Computed values

HSE06+rVV10 on r2SCAN+rVV10 geometries predicts that one Ti atom on free-standing pristine monolayer 1H-WSe2, at 6% biaxial tension (remark: the same calculation in r2SCAN+rVV10 missed its lab check) has a −ΔE_ads at the most stable site, relative to the free atom of 5.07 eV.
HSE06+rVV10 on r2SCAN+rVV10 geometries predicts that one indium atom on free-standing monolayer 1H-MoSe2 with a vacancy of one molybdenum and all its six selenium neighbours (remark: the same calculation in r2SCAN+rVV10 missed its lab check; the empty opening is metastable) has a −ΔE_ads at the most stable site, relative to the free atom of 5.75 eV and a most favorable site energy, adatom on the perfect sheet as reference of -4.43 eV.
PBEsol on rescaled r2SCAN geometries predicts that the C-N pair (interstitial C and interstitial N) in Cu in Fm-3m (108-site supercell, 2.81 Å apart, sharing 2 host neighbours, C beside 6 Cu, N beside 6 Cu) (remark: not checked against measurements) has a binding energy Eb (positive values indicate an attractive interaction) of -0.344 eV.
rev-vdW-DF2 predicts that one Sb atom on free-standing monolayer 1H-TaS2 with O in place of one S of the upper face (remark: the same calculation in r2SCAN+rVV10 missed its lab check; a site away from the opening is lower) has a −ΔE_ads at the most stable site, relative to the free atom of 2.43 eV, an energy change on moving one Sb atom from the bulk to its most stable site of 0.49 eV and a most favorable site energy, adatom on the perfect sheet as reference of 0.03 eV.
RPBE on r2SCAN+rVV10 geometries gives one Sn atom on a free-standing pristine MoSe2 monolayer with the trigonal prismatic 1H structure (remark: the same calculation in r2SCAN+rVV10 missed its lab check) a −ΔE_ads at the most stable site, relative to the free atom of 0.58 eV and a saddle-point energy for permeation relative to the free atom of 4.03 eV.
r2SCAN+rVV10 gives one Re atom on a free-standing pristine WSe2 monolayer with the trigonal prismatic 1H structure (remark: this method missed its lab check; a second code binds it more weakly; a lower state that displaces an atom of the sheet isn't counted) a −ΔE_ads at the most stable site, relative to the free atom of 1.98 eV.
RPBE on r2SCAN+rVV10 geometries gives isolated Ag atom on free-standing monolayer 1H-MoS2 with one Nb-for-Mo substitution (remark: the same calculation in r2SCAN+rVV10 missed its lab check) a −ΔE_ads at the most stable site, relative to the free atom of 1.39 eV, a saddle-point energy for permeation relative to the free atom of 6.06 eV, a most favorable site energy, adatom on the perfect sheet as reference of -1.23 eV and a relative energy of the pass-through transition state (zero: adatom on pristine sheet) of 6.21 eV.
r2SCAN+rVV10 gives single Fe atom on free-standing monolayer 1H-WS2 with a single W vacancy (remark: this method missed its lab check) a −ΔE_ads at the most stable site, relative to the free atom of 8.41 eV, an energy change on moving one Fe atom from the bulk to its most stable site of -3.53 eV and a most favorable site energy, adatom on the perfect sheet as reference of -6.76 eV.
r2SCAN+rVV10 gives Au single atom on pristine 1T-phase PtS2 monolayer, free-standing (remark: this method missed its lab check) a −ΔE_ads at the most stable site, relative to the free atom of 1.39 eV, a saddle-point energy for permeation relative to the free atom of 1.17 eV, an energy change on moving one Au atom from the bulk to its most stable site of 2.42 eV and a relative energy of the pass-through transition state (zero: Au atom in its bulk) of 4.99 eV.
r2SCAN+rVV10 predicts that one Pb atom on free-standing monolayer 1H-MoS2 with two neighbouring S vacancies in the upper face (remark: this method missed its lab check) has a −ΔE_ads at the most stable site, relative to the free atom of 3.34 eV, a saddle-point energy for permeation relative to the free atom of 2.99 eV, an energy change on moving one Pb atom from the bulk to its most stable site of -0.24 eV, a relative energy of the pass-through transition state (zero: Pb atom in its bulk) of 6.09 eV, a most favorable site energy, adatom on the perfect sheet as reference of -2.23 eV and a relative energy of the pass-through transition state (zero: adatom on pristine sheet) of 4.10 eV.
RPBE on r2SCAN+rVV10 geometries gives a single Ir adatom on free-standing pristine monolayer h-BN under 6% biaxial tensile strain (remark: the same calculation in r2SCAN+rVV10 missed its lab check) a −ΔE_ads at the most stable site, relative to the free atom of 0.96 eV and a saddle-point energy for permeation relative to the free atom of 1.76 eV.
HSE06+rVV10 on r2SCAN+rVV10 geometries gives a single Al atom on unsupported pristine trigonal-prismatic (1H) monolayer WSe2 at 2% equibiaxial tensile strain (remark: the same calculation in r2SCAN+rVV10 missed its lab check) a −ΔE_ads at the most stable site, relative to the free atom of 1.33 eV.
r2SCAN+rVV10 gives Li/1H-MoS2 free-standing monolayer with two adjacent top-face S monovacancies (one Li atom) (remark: this method missed its lab check) a −ΔE_ads at the most stable site, relative to the free atom of 2.80 eV, a saddle-point energy for permeation relative to the free atom of 1.80 eV, an energy change on moving one Li atom from the bulk to its most stable site of -1.18 eV, a relative energy of the pass-through transition state (zero: Li atom in its bulk) of 3.42 eV, a most favorable site energy, adatom on the perfect sheet as reference of -0.90 eV and a relative energy of the pass-through transition state (zero: adatom on pristine sheet) of 3.71 eV.
HSE06+rVV10 on r2SCAN+rVV10 geometries gives h-BN monolayer, free-standing, with a 21.8° tilt grain boundary of 5- and 7-membered rings with like-atom N-N bonds, and one Mn atom (remark: the same calculation in r2SCAN+rVV10 missed its lab check) a −ΔE_ads at the most stable site, relative to the free atom of 0.56 eV, a saddle-point energy for permeation relative to the free atom of 1.31 eV, a most favorable site energy, adatom on the perfect sheet as reference of -0.38 eV and a relative energy of the pass-through transition state (zero: adatom on pristine sheet) of 1.49 eV.
HSE06+rVV10 on r2SCAN+rVV10 geometries gives Cu adatom on free-standing graphene with a F-passivated six-atom pore (one ring missing), one F on each of the 6 rim atoms (remark: the same calculation in r2SCAN+rVV10 missed its lab check; a lower state that displaces an atom of the sheet isn't counted) a −ΔE_ads at the most stable site, relative to the free atom of 0.28 eV and a most favorable site energy, adatom on the perfect sheet as reference of -0.03 eV.
r2SCAN+rVV10 predicts that single Ir atom on S-deficient freestanding monolayer 1T-PtS2, one S atom removed from the top surface (remark: this method missed its lab check) has a −ΔE_ads at the most stable site, relative to the free atom of 5.49 eV, a saddle-point energy for permeation relative to the free atom of -3.15 eV, an energy change on moving one Ir atom from the bulk to its most stable site of 2.10 eV, a relative energy of the pass-through transition state (zero: Ir atom in its bulk) of 4.43 eV, a most favorable site energy, adatom on the perfect sheet as reference of -1.93 eV and a relative energy of the pass-through transition state (zero: adatom on pristine sheet) of 0.41 eV.
PBEsol on rescaled r2SCAN geometries predicts that the N-O pair (interstitial N and interstitial O) in CuAl2 in I4/mcm (θ phase structure, 96-site supercell, 4.42 Å apart, sharing no host neighbours, N beside 4 Al, O beside 4 Al) (remark: not checked against measurements) has a binding energy Eb (positive values indicate an attractive interaction) of -0.040 eV.
RPBE on r2SCAN+rVV10 geometries predicts that one lead atom on free-standing monolayer 1H-WS2 with a vacancy of one tungsten and all its six sulfur neighbours (remark: the same calculation in r2SCAN+rVV10 missed its lab check; the empty opening is metastable) has a −ΔE_ads at the most stable site, relative to the free atom of 6.10 eV and a most favorable site energy, adatom on the perfect sheet as reference of -5.66 eV.
rev-vdW-DF2 on r2SCAN+rVV10 geometries gives single Sn atom on free-standing ML 1H-MoS2 with a pair of nearest-neighbour vacant S columns (remark: the same calculation in r2SCAN+rVV10 missed its lab check; a lower state that displaces an atom of the sheet isn't counted) a −ΔE_ads at the most stable site, relative to the free atom of 3.54 eV and a most favorable site energy, adatom on the perfect sheet as reference of -2.33 eV.
RPBE on r2SCAN+rVV10 geometries gives Mo adatom on free-standing graphene with a H-passivated six-atom pore (one ring missing), one H on each of the 6 rim atoms (remark: the same calculation in r2SCAN+rVV10 missed its lab check; a lower state that displaces an atom of the sheet isn't counted) a −ΔE_ads at the most stable site, relative to the free atom of 0.23 eV and a most favorable site energy, adatom on the perfect sheet as reference of -0.41 eV.
HSE06+rVV10 on r2SCAN+rVV10 geometries predicts that one nickel atom on an unsupported 1T-TiS2 monolayer with two sulfur vacancies, one on each side, at the closest possible distance (remark: the same calculation in r2SCAN+rVV10 missed its lab check; includes a lasting relaxation of the sheet; the empty opening is metastable) has a −ΔE_ads at the most stable site, relative to the free atom of 3.98 eV, a saddle-point energy for permeation relative to the free atom of -2.53 eV, a most favorable site energy, adatom on the perfect sheet as reference of -0.45 eV and a relative energy of the pass-through transition state (zero: adatom on pristine sheet) of 1.00 eV.
r2SCAN+rVV10 on rev-vdW-DF2 geometries predicts that one Ti atom on a free-standing pristine TaS2 monolayer with the trigonal prismatic 1H structure (remark: this method missed its lab check; noisy, as this method makes the sheet falsely magnetic) has a −ΔE_ads at the most stable site, relative to the free atom of 5.79 eV and a saddle-point energy for permeation relative to the free atom of -1.95 eV.
r2SCAN+rVV10 gives one Li adatom on unsupported graphene with one missing C atom, under 4% biaxial tension (remark: this method missed its lab check) a −ΔE_ads at the most stable site, relative to the free atom of 3.24 eV, a saddle-point energy for permeation relative to the free atom of -1.53 eV, an energy change on moving one Li atom from the bulk to its most stable site of -1.62 eV, a relative energy of the pass-through transition state (zero: Li atom in its bulk) of 0.09 eV, a most favorable site energy, adatom on the perfect sheet as reference of -1.48 eV and a relative energy of the pass-through transition state (zero: adatom on pristine sheet) of 0.23 eV.
r2SCAN+rVV10 on rev-vdW-DF2 geometries predicts that isolated Na atom on substrate-free 1H-TaS2 single layer with a through-thickness S divacancy, one S atom missing from each face at the same lateral site (remark: this method missed its lab check; noisy, as this method makes the sheet falsely magnetic) has a −ΔE_ads at the most stable site, relative to the free atom of 2.88 eV, a saddle-point energy for permeation relative to the free atom of 0.49 eV, a most favorable site energy, adatom on the perfect sheet as reference of 0.21 eV and a relative energy of the pass-through transition state (zero: adatom on pristine sheet) of 3.57 eV.
r2SCAN meta-GGA predicts that a pair of oxygen interstitials in cubic RuAl in Pm-3m, no. 221 (CsCl type structure, 108-site supercell, 2.83 Å apart, sharing no host neighbours, each O beside 2 Al) (remark: not checked against measurements; the interaction reaches far, so further shells and periodic images may matter) has a binding energy Eb (positive values indicate an attractive interaction) of -0.221 eV.
RPBE on r2SCAN+rVV10 geometries predicts that one W atom on free-standing monolayer 1H-WSe2 with two neighbouring Se vacancies in the upper face (remark: the same calculation in r2SCAN+rVV10 missed its lab check) has a −ΔE_ads at the most stable site, relative to the free atom of 4.96 eV, a saddle-point energy for permeation relative to the free atom of -3.06 eV, a most favorable site energy, adatom on the perfect sheet as reference of -4.38 eV and a relative energy of the pass-through transition state (zero: adatom on pristine sheet) of -2.48 eV.
RPBE on r2SCAN+rVV10 geometries predicts that one K atom on free-standing graphene with a divacancy whose 4 rim atoms are replaced by N (remark: the same calculation in r2SCAN+rVV10 missed its lab check) has a −ΔE_ads at the most stable site, relative to the free atom of 2.63 eV, a saddle-point energy for permeation relative to the free atom of 1.45 eV, a most favorable site energy, adatom on the perfect sheet as reference of -1.75 eV and a relative energy of the pass-through transition state (zero: adatom on pristine sheet) of 2.34 eV.
rev-vdW-DF2 on r2SCAN+rVV10 geometries predicts that single Pb atom on freestanding graphene with a divacancy whose 4 edge carbons each bind a single H (remark: the same calculation in r2SCAN+rVV10 missed its lab check) has a −ΔE_ads at the most stable site, relative to the free atom of 1.07 eV, a saddle-point energy for permeation relative to the free atom of 2.72 eV, a most favorable site energy, adatom on the perfect sheet as reference of -0.60 eV and a relative energy of the pass-through transition state (zero: adatom on pristine sheet) of 3.19 eV.
r2SCAN meta-GGA predicts that the Cu-Cu pair (Cu on Al's site) in Al in Fm-3m (108-site supercell, 2.89 Å apart, on lattice sites 2.82 Å apart, sharing 4 host neighbours) (remark: this method missed its lab check on indium's pairs in Cu and Ag; may not be converged with the k-mesh) has a binding energy Eb (positive values indicate an attractive interaction) of 0.049 eV.
RPBE on r2SCAN+rVV10 geometries predicts that one In atom on a freestanding ML h-BN membrane with a tetra-vacancy (N site and its three nearest-neighbour sites empty) (remark: the same calculation in r2SCAN+rVV10 missed its lab check) has a −ΔE_ads at the most stable site, relative to the free atom of 4.07 eV and a most favorable site energy, adatom on the perfect sheet as reference of -4.18 eV.
r2SCAN+rVV10 predicts that single Fe atom on free-standing ML 1H-MoS2 with a pair of nearest-neighbour vacant S columns (remark: this method missed its lab check) has a −ΔE_ads at the most stable site, relative to the free atom of 4.25 eV, a saddle-point energy for permeation relative to the free atom of -2.42 eV, an energy change on moving one Fe atom from the bulk to its most stable site of 0.64 eV, a relative energy of the pass-through transition state (zero: Fe atom in its bulk) of 2.46 eV, a most favorable site energy, adatom on the perfect sheet as reference of -2.17 eV and a relative energy of the pass-through transition state (zero: adatom on pristine sheet) of -0.35 eV.
rev-vdW-DF2 on r2SCAN+rVV10 geometries predicts that one Ti atom on free-standing monolayer h-BN with a single B vacancy, at 2% biaxial tension (remark: the same calculation in r2SCAN+rVV10 missed its lab check) has a −ΔE_ads at the most stable site, relative to the free atom of 11.96 eV, a saddle-point energy for permeation relative to the free atom of -10.89 eV, a most favorable site energy, adatom on the perfect sheet as reference of -10.95 eV and a relative energy of the pass-through transition state (zero: adatom on pristine sheet) of -9.87 eV.